DFT results

* SnSiC2 (P3m1), neutral C vacancy (site 1 of 6), 36-atom cell: r2SCAN (remark: doubtful: the moment doesn't fit the electron count, so bands are partly filled on this k-mesh) computed energy separation between the highest filled and lowest empty states 0.000 eV
* Pd3PtSi4Zr4 (Pm, #6), vanadium on the Zr site (site 2 of 4), 1 in every 8 substituted: LDA (remark: doubtful: the moment doesn't fit the electron count, so bands are partly filled on this k-mesh) computed energy separation between the highest filled and lowest empty states 0.000 eV